Computed values

Task: estimate the HISS result for NbSnPtTe6 (niobium tin platinum telluride) (R3) (-1% isotropic strain within the (0001) plane).
Answer: D(E) averaged from about 0.2 eV below to about 0.2 eV above E_F 0.356 states/eV per atom